DFT (r2SCAN) gives Ag2KSbO4 (space group #91) a formation energy from the elements of -1.1 eV/atom.